{"formula": "thermal-mode ALD W on W(110) (precursor: WCl₅, co-reactant: HCHO)", "case": "doses: 10 Pa for 2 s then 100 Pa for 10 s, with 5 s purges", "xc": "a mean-field microkinetic model on RPBE//rev-vdW-DF2 (worse than guessing on published processes)", "remark": "this model missed its lab check; saturation is unsure, as dense layers rebuild the surface; no growth of W, with solid WCl2 favoured; that may be false, as this functional puts deposition too far uphill", "net per-cycle W growth at 100 °C [atoms/nm²]": 0.00}